We ran transition-state theory on RPBE with PBEsol's prefactor on Al_1 on Rh(110) (remark: the same calculation in r2SCAN+rVV10 missed its lab check on barriers) and found that its Γ_hop per path in the easiest direction at 25 °C is 1.7e+08 s⁻¹, its Γ_hop per path in the easiest direction at 100 °C is 1.2e+09 s⁻¹, its Γ_hop per path in the easiest direction at 250 °C is 1.2e+10 s⁻¹ and its Γ_hop per path in the easiest direction at 400 °C is 4e+10 s⁻¹.
When an O atom (bonded to 3 In and 1 Zn; 2.56 Å from the defect) at interstitial H (charge +1; as a hydroxyl; nearest metals Zn at 2.4 Å, In at 2.5 Å, Zn at 2.7 Å, In at 2.8 Å and Ga at 2.8 Å) in amorphous multicomponent oxide with In, Ga and Zn cations in a mole ratio of 3:1:2 is calculated with r2SCAN meta-GGA (remark: such values missed their lab check; a learned potential made the glass), the nuclear quadrupole coupling constant C_Q of ¹⁷O is -2.07 MHz and the η (EFG) is 0.35.
When O(ads) on the Al-terminated (100) face of NiAl (O adlayer at 4.5 at./nm² (3 at./cell), energetically preferred site of the most weakly held atom, rest of the layer still on the surface) is calculated with rev-vdW-DF2 (remark: the layer reconstructs the surface, and other reconstructions may be lower), the frequency ν of the softest of the three localized O modes with the host held fixed is 372 cm-1, the second lowest of the three O normal-mode frequencies in a rigid host is 449 cm-1 and the ν_max(O) (highest of 3 modes, fixed host) is 485 cm-1.
When substitutional Ir on the Si site in ZrSi2 (zirconium disilicide) in Cmcm (lowest-energy inequivalent site) is calculated with optB86b-vdW on r²SCAN geometries (remark: not checked against measurements), the solution energy of Ir relative to bulk Ir and bulk Si is -0.12 eV.
We ran r2SCAN meta-GGA on an O atom (bonded to 1 In, 1 Ga and 1 Zn; 3.36 Å from the defect) at an O vacancy (charge 0; the missing O was bonded to 3 In and 1 Zn; nearest metals In at 1.9 Å, In at 2.2 Å, Zn at 2.5 Å, In at 2.6 Å and Ga at 3.2 Å) in amorphous multicomponent oxide with In, Ga and Zn cations in a mole ratio of 4:1:1 (remark: not checked against measurements; a learned potential made the glass; with the core hole its sign may differ) and found that its initial-state oxygen 1s core-electron binding energy minus its mean value in the film without defects is 0.54 eV and its O 1s BE shift (initial state only, same atom, defective minus pristine) is 0.25 eV.
When V on Ta's site in amorphous Ta40W35Si25 (mean over sites) is calculated with PBEsol on r²SCAN geometries (remark: not checked against measurements; a learned potential made the glass; only 2 sites gave a value; sites were chosen for an easy hop of the host's atom), the energy gained on bringing a Ta vacancy from far away to a neighbouring site is -0.21 eV, the activation barrier for a jump into an adjacent vacant Ta site is 0.82 eV and the vacancy-mechanism activation energy referenced to Ta self-diffusion, ΔEm − Eb with Eb positive for attraction is 0.16 eV.
When SiH2Cl2 adsorbed on the Si-terminated TaSi2(10-12) surface pre-covered by 9.2 Cl nm⁻² (surface cell area 1.53 nm²) is calculated with optB88-vdW//rev-vdW-DF2 (remark: the same calculation in rev-vdW-DF2 missed its lab check on clean surfaces; the surface itself rearranges; the layer rearranges into a lower form than its reference; it may split as it lands; an adsorbed state may be short-lived; may include a further rebuilding of the surface; the layer is metastable; it binds differently on the clean surface), the E_ads − E_ads(clean surface), positive if weaker is 0.31 eV.
We ran HSE06 ΔSCF on r²SCAN+rVV10 geometries on an O atom (bonded to O, and to N of the surface) of intact adsorbed O3 on aminated m-HfO2(001) with 3.8 bridging NH2/nm² and 3.8 bridging OH/nm² (adsorbed at an areal density of 0.95/nm²) (remark: not checked against measurements; the surface is metastable, as it has a lower form; at best metastable, as a reacted form is lower; a bond of the surface opens; less sure, as electrons probably drifted into a level that the hole pulls down) and found that its O 1s BE shift (reference: O attached to O in O3 vapor) is -3.12 eV.
We ran transition-state theory on PBEsol with r²SCAN+rVV10's prefactor on a lone Zr adatom at a step of Cu(100) whose edge runs along a close-packed row (remark: the same calculation in r2SCAN+rVV10 missed its lab check on barriers; the adatom is metastable, as it's lower once it enters or rearranges the surface) and found that its adatom jump rate per path on the terrace at 25 °C is 4800 s⁻¹, its adatom jump rate per path on the terrace at 100 °C is 280000 s⁻¹, its adatom jump rate per path on the terrace at 250 °C is 2.8e+07 s⁻¹ and its adatom jump rate per path on the terrace at 400 °C is 3.7e+08 s⁻¹.
We ran r²SCAN ΔSCF on r²SCAN+rVV10 geometries on a C atom (bonded to 3 C) of intact adsorbed Ru(EtCp)2 on bare Ge(100) in the p(2×2) buckled-dimer reconstruction (adsorbed at an areal density of 0.78/nm²) (remark: not checked against measurements; partly dissociated, with a bond stretched by over 18%) and found that its initial-state part of the C 1s shift (relative to C bonded to 3 C and Ru in gaseous Ru(EtCp)2) is 1.70 eV.
When the gas-phase abstraction Si(CH3)3(N(CH3)2) + NH2 → Si(CH3)3(N(CH2)(CH3)) + NH3 is calculated with ωB97X-D3(BJ), the length of the reacting C–H bond in the first reactant is 1.10 Å, the Mayer bond order of the reacting C-H bond in the first reactant is 0.96 and the reaction-centre C charge in the first reactant by Hirshfeld partitioning is -0.07 e.
We ran rev-vdW-DF2//r²SCAN+rVV10 on the removal of one surface atom as CCl4(g) on initially bare diamond(100), with symmetric dimers (2×1), after adsorbing 15.8 Cl per nm² (1.01 nm² cell) (remark: not checked against measurements; a rebuilt layer, which a real surface needn't reach; an upper bound; r2SCAN+rVV10's magnetism here may be an artefact) and found that its removal energy of the most easily removed site found, with surface species providing any ligands is 5.14 eV.
We ran HSE06-D3(BJ)//r²SCAN+rVV10 on a neutral As atom on Si's site in clean Si(001)-2×1, strained by +1.5% in its plane (2.44 nm² supercell) (remark: a carrier lies partly on the slab's underside; its k-points omit Γ, so the gap may be too wide; the reference's carrier lies at the surface, so it depends on that one's depth) and found that its theoretical slab gap incl. surface states, As in the outermost atomic layer is 0.80 eV, its highest occupied level of the slab with As in the top atomic layer, relative to vacuum is -5.40 eV and its slab LUMO energy with As in the top atomic layer, vacuum-referenced is -4.60 eV.
When the transition state of the gas-phase reaction HfCp2Cl2 + Si(NH2)4 → Hf(NH2)Cp2Cl + SiCl(NH2)3 (singlet path; second reactant: a molecular model of an amino group; surface modeled: silicon nitride) is calculated with ωB97X-D3(BJ), the Hf···Cl separation in the bond undergoing cleavage is 3.71 Å, the Hf–Cl Mayer BO (bond being broken) is 0.12, the Si···N separation in the bond undergoing cleavage is 2.41 Å, the Si–N Mayer BO (bond being broken) is 0.29, the length of the developing hafnium–nitrogen bond is 2.15 Å and the Mayer's bond order for the nascent hafnium-nitrogen bond is 0.87.
When interstitial H in amorphous In-Ga-O with an In/Ga atomic ratio of 1/2 is calculated with DD-PBE0 (remark: a learned potential made the glass; the activation energy is too high, to judge by measurements), the standard deviation over samples of the long-range migration barrier from the deepest site, charge +1 is 0.19 eV.
We ran r²SCAN+rVV10 on tetragonal P42/nmc Hf0.25Zr0.75O2 with Y substituting 6.25% of the cation sites and charge-compensating vacancies on 1.56% of the O sites (zero stress, one Zr23Hf7Y2O63 special quasirandom structure (SQS)) and found that its Q_Bader(Y), mean is 2.26 e, its Q_Bader(Zr), mean is 2.69 e, its Q_Bader(Hf), mean is 2.73 e and its Q_Bader(O), mean is -1.36 e.
When a single Al atom adsorbed on monolayer WSe2 is calculated with r²SCAN+rVV10 (remark: this method missed its lab check on metal adatoms; the program warned about an electronic state), the E_ads (vs. isolated atom, negative = bound) is -1.003 eV.
When an ordered monolayer of the thiol C8H18S (R-SH → RS* + H*, R = octyl, H* on a surface anion) on unmodified ZrO2(001) in the monoclinic phase is calculated with optB88-vdW on rev-vdW-DF2 geometries (remark: not checked against measurements; the surface may rebuild to a lower form; a small difference, which magnifies errors; at one density or more, includes a rearrangement of the surface), the differential reaction energy per molecule from 2.48 to 3.73 molecules/nm² (negative = favorable) is -2.4 eV.
We ran r²SCAN+rVV10 on a surface Al atom (bonded to 3 O and Cl, and to N of the adsorbate; 1.9 Å below the adsorbate-free surface's top heavy atom) beside the adsorbed product of the step O-H* + SiH2(NEt2)2 → O-SiH2(NEt2)* + HNEt2 on chlorine-passivated α-Al2O3(0001), 5.1 terminal Cl + 5.1 bridging OH per nm² (adsorbed at an areal density of 0.73/nm²) (remark: the product may have lower forms) and found that its shortest Al-O bond distance is 1.77 Å, its longest Al–O bond length is 2.04 Å, its aluminum–chlorine bond length is 2.30 Å and its d(Al–N_ads) is 1.99 Å.
We ran harmonic transition-state theory on r²SCAN+rVV10//rev-vdW-DF2 on the reaction Ru(cymene)(tmm)* → Ru(cyclo[C(C(CH3)2)CHCHC(CH3)CHCH])(tmm)* + H* on Ru(0001) precovered with 5.0 O per nm² (1.59 nm² cell, cymene: p-cymene, tmm: trimethylenemethane) (remark: the same calculation in rev-vdW-DF2 missed its lab check on clean surfaces' barriers; any barrier to entering the layer is left out; may be too fast, as any rise to the separated fragments isn't counted) and found that its log₁₀ of the reaction probability per gas-surface collision at 300 °C, without blocking by the layer is 0.0.
When atomic site-swapping disorder in CoAl (cobalt aluminide) in Pm-3m (degree of long-range order 0.51 on a scale from 0 (random) to 1 (ordered), ferromagnetic initial guess) is calculated with GGA-PBEsol (remark: a cell changed shape, which a film might not allow), the DOS at EF is 0.77 states/(eV atom) and the E − E_perfect per atom is 0.315 eV atom⁻¹.
When aqueous [Ca(C2H3O2)(OH)(H2O)4] (distorted capped octahedral, singlet, ligand bound by 2 carboxyl O; ligand, in any protonation state: acetate) is calculated with B3LYP-D4/C-PCM with no outer waters, the length of the shortest bond between Ca and a carboxyl O of the ligand is 2.435 Å, the longest Ca–O(carboxyl) bond length is 2.441 Å, the Ca–OH bond length is 2.302 Å, the shortest bond distance between calcium and an aqua ligand is 2.396 Å and the longest Ca–O(aqua) distance is 2.557 Å.
When the reaction Sn-O-H* + SiCl4 → Sn-O-SiCl3* + HCl (next cycle's ligand exchange; following O-H* + SnCl4 → O-SnCl3* + HCl and then O-SnCl3* + H2O → O-SnCl2(OH)* + HCl and then O-SnCl2(OH)* + H2O → O-SnCl(OH)2* + HCl and then O-SnCl(OH)2* + H2O → O-Sn(OH)3* + HCl; the grafted Sn is bonded to one O and one OH of the surface) on α-cristobalite SiO2(101) with 4.9 single silanols per nm² (1.63 nm² cell) is calculated with HSE06-D3(BJ)//r²SCAN+rVV10 (remark: not checked against measurements; the starting surface has a lower form), the E_ads before reaction (negative = bound) is -0.60 eV, the ΔE from infinitely separated reactants to infinitely separated products is -0.64 eV, the energy of reaction ΔEr at the most favourable site studied (reactants and products both separated) is -0.71 eV, the reaction energy from isolated reactants to adsorbed products (before desorption) is -0.96 eV and the energy cost of releasing the product molecule from the surface into the gas phase is 0.31 eV.
We ran DD-r²SCAN on substitutional Cl on the C site complexed with substitutional Mg on the Si site in 4H-silicon carbide in P63mc (minimum-energy configuration at every charge state) (remark: not checked against measurements) and found that its lowest principal value of the defect elastic dipole, q = -1, Fermi energy at the valence-band maximum (expansion positive) is 19.5 eV, its second-largest principal value of the elastic dipole tensor Pij at q = -1 with the Fermi level at the valence band edge (positive sign for expansion) is 28.0 eV and its largest principal elastic dipole component, q = -1, Fermi level referenced to and set at the VBM (positive sign for lattice dilation) is 30.9 eV.
When the aqueous oxidation of the Si-As bond of SiF3-AsH2 (a cluster model of arsenic-doped silicon) by HO2⁻ (reactants plus 3 explicit H2O, etchant conc. 1 M, multistep oxidative route) is calculated with PBE0-D3(BJ)/SMD//B3LYP-D4 (remark: this method missed its lab check), the Gibbs free energy barrier at 25 °C (largest rise from the reactants or any preceding minimum) is 29.0 kJ mol⁻¹ and the base-10 logarithm of the per-bond Eyring rate in s⁻¹ at 25 °C and an etchant concentration of 1 mol L⁻¹ is 7.7.
We ran r²SCAN on HSE06 geometries on substitutional Zn on the Ga site complexed with a vacant Ga site in wurtzite gallium(III) nitride (charge -1, spin 3/2, about C1 symmetry, nucleus: N with 3 Ga at 1.93 Å, 3.6 Å from the atom with the most spin) (remark: in a test radical the isotropic part was over 25% off the all-electron value) and found that its ¹⁴N isotropic hyperfine coupling constant is 19.4 MHz and its ¹⁴N anisotropic hyperfine constant b (A∥ = a + 2b) is 12.0 MHz.
We ran r2SCAN meta-GGA on a silicon dangling bond backed by two Si and one Ge near the interface of SiO2 on Si0.5Ge0.5(001) biaxially strained to Si (0.8 Å into the Si0.5Ge0.5 from interface 2, total charge 0, reaction: Si• + NH3 → Si-NH2 + H) (remark: one path at one site in one model; the bonds that change differ from those named; the released atom ends up bonded, not free; not checked against measurements) and found that its transition-state energy relative to the isolated neutral dangling bond and gas-phase NH3 is 1.25 eV and its formation energy of the final state from the neutral dangling bond and gas-phase NH3 is 0.37 eV.
We ran TASK on a Ga vacancy with added H near the interface of Al2SiO5 on GaN(0001) (in the GaN, 3.5 Å away from interface 1 with Al2SiO5, gallium face (0001)) (remark: one site in one model; shallow levels aren't counted; the defect moves or rebonds away from this site; includes a wider rearrangement of the stack; a more oxidized form may be more stable) and found that its stable charge state at the VBM of GaN is 4 e and its stable charge state at the CBM of GaN is -2 e.
When the first transition state in the aqueous cleavage of the Si-N bond of Si(SiH3)2(NH2)-NHSiH3 (a cluster model of silicon-rich nitride) by HF2⁻ (3 further explicit waters, etchant at 1 mol/L, associative path; at this point: Si-F forms) is calculated with B3LYP-D4/C-PCM, the Si–N(leaving group) distance is 1.718 Å, the abs(ν_imag) is 84 cm-1, the r(Si–F, forming) is 2.262 Å and the ∠(forming bond, bond to LG) is 79 °.
When the aqueous cleavage of the Si-C bond of Si(OH)2F-CH2SiH3 (a cluster model of SiC or SiCO) by HF with H3O⁺ (associative reaction path, 1 M etchant as a preformed complex, 3 added explicit waters) is calculated with r²SCAN-D4/SMD//B3LYP-D4 (remark: this method missed its lab check; the change with temperature is unreliable), the per-bond log10 TST rate (rate in s⁻¹) for 1 M preassociated etchant at T = 80 °C is -9.2.
When interstitial B diffusion in Ta2AlC in P63/mmc (ground state: B on a C site with the C kicked out, highest-energy saddle of migration within (001), B next to 3 Al + 2 Ta) is calculated with r2SCAN meta-GGA, the lower vibrational energy ħω of B perpendicular to the migration path (host atoms fixed) is 57 meV and the higher vibrational energy ħω of B perpendicular to the migration path (host atoms fixed) is 91 meV.
When an O atom (of a hydroxyl; neighbours Ga at 2.00 Å (which has 5 O), In at 2.13 Å (5 O), In at 2.47 Å (5 O); H at 1.000 Å; 1.0 Å from the defect) at interstitial H (charge +1; as a hydroxyl; nearest metals Zn at 2.5 Å, Ga at 2.5 Å, Zn at 2.5 Å, In at 2.7 Å and In at 2.7 Å) in amorphous multicomponent oxide with In, Ga and Zn cations in a mole ratio of 2:1:2 is calculated with LAK ΔSCF on r²SCAN geometries (remark: a learned potential made the glass; includes a lasting rearrangement of the glass; without the cell's charged background, about 0.2 eV higher per unit of positive charge), the ΔEB(O 1s) with respect to the pristine-film O average is 1.11 eV.